Simulation summary

Calculations on interstitial H in amorphous InGaZnO4 of low density (4.75 g/cm³) (charge -1, as a hydroxyl whose O is bonded to Zn at 2.12 Å, In at 2.18 Å, In at 2.32 Å, with the next O 2.21 Å from H) with DFT (r2SCAN) (remark: a learned potential made the glass; this method's wavenumbers just missed their lab check) yield an ω(O-H), harmonic stretch of 3718 cm^-1, an interatomic distance of the O–H bond of 0.967 Å and a Bader net charge on hydrogen of 0.57 e.